Calculated properties

crystal, space group, functional, remark, result
Mn2NiPtSb2, R3m, r²SCAN, -, net magnetic moment μ 1.37 Bohr magnetons per atom
CuGa₂Te₄, "P4̄2m, tetragonal", r2SCAN+rVV10, -, Fermi-level DOS projected onto Cu 3d orbitals (per eV per Cu atom) 0.46; Fermi-level DOS projected onto Ga 4s orbitals (per eV per Ga atom) 0.011; Fermi-level DOS projected onto Ga 4p orbitals (per eV per Ga atom) 0.050; Fermi-level DOS projected onto Te 5s orbitals (per eV per Te atom) 0.010; Fermi-level DOS projected onto Te 5p orbitals (per eV per Te atom) 0.69
Li₃ScSe₃, "R3̄, rhombohedral", r2SCAN shifted to the HSE06 gap, -, long-wavelength index of refraction 2.33; optical dielectric constant 5.41; RI at 589 nm 2.49; long-wavelength birefringence 0.007; double refraction for 589 nm light 0.016; Abbe number 10
LiY₄AgO₈, "Cmmm, orthorhombic", r2SCAN shifted to the HSE06 gap, -, index of refraction along a at a wavelength of 589 nm 2.27; refractive index n along [010] at λ = 589 nm 1.94; refractive index along the c axis at 589 nm 2.27
Ba₂Ag₅Ga₃, "P4̄m2, tetragonal", r²SCAN, -, volume per atom 23.6 Å3/atom
Pd2Pt4In2B, I4/mmm, r²SCAN, -, "optical dielectric constant (real part, 633 nm) -9.4; Im(ε) at 633 nm 27"
CsLiUP₂S₈, "R3̄c, rhombohedral", r2SCAN+rVV10, -, S 3p PDOS per atom integrated over occupied states 4.6; occupied S 3p band center relative to the valence band maximum -2.74 eV
Sc₃RhGa₂, "P4/mmm, tetragonal", r²SCAN, -, Fermi-level DOS projected onto Sc 3d orbitals (per eV per Sc atom) 0.46; Fermi-level DOS projected onto Rh 4d orbitals (per eV per Rh atom) 0.60; Fermi-level DOS projected onto Ga 4s orbitals (per eV per Ga atom) 0.034; Fermi-level DOS projected onto Ga 4p orbitals (per eV per Ga atom) 0.20
C₁₇H₁₇ClN₂O, "P1̄, triclinic", r2SCAN+rVV10, -, average Bader volume of C 9.8 Å³; average Bader volume of H 6.5 Å³; average Bader volume of O 17.6 Å³; average Bader volume of N 12.3 Å³; average Bader volume of Cl 31.4 Å³
Ti₂GaSb₃, "P4̄m2, tetragonal", r²SCAN, "metallic, and in good metals electrons carry most of the heat", electron thermal conductivity ke at 300 K (WF law) 21 W/(m·K); K/G 1.35; P-wave velocity VP 5.19 km/s; shear-wave speed cs 3.17 km/s; mean sound speed 3.50 km/s; T_Debye 382 K; lower limit of lattice thermal conductivity 0.86 W/(m·K)
zircon-type ErAsO₄, -, r²SCAN, -, electron band mass 0.46 m_e
Y₃Ag₂Ge₄, "C2/m, monoclinic", r²SCAN, -, R(450 nm) 50 %; R(550 nm) 50 %; R(633 nm) 51 %; R(650 nm) 50 %
Ba₂Al₂S₅, "C2/c, monoclinic", r2SCAN+rVV10, -, NN Al–S separation 2.18 angstrom; NN Ba–S separation 3.09 angstrom
barium holmium tantalate, "I4/m, tetragonal", r²SCAN, -, Ba 5p PDOS per atom integrated over occupied states 5.9; occupied Ba 5p band center relative to the valence band maximum -10.62 eV; Ho 5d PDOS per atom integrated over occupied states 1.4; occupied Ho 5d band center relative to the valence band maximum -2.38 eV; Ta 5d PDOS per atom integrated over occupied states 2.4; occupied Ta 5d band center relative to the valence band maximum -3.12 eV
Rh2Sn, Pnma, r²SCAN, -, average Rh Bader charge -0.42 e; average Sn Bader charge 0.85 e
Y₄Ni₂Ge₄Bi, "C2/m, monoclinic", r²SCAN, -, density of states at the Fermi level with spin-orbit coupling 0.36 per eV per atom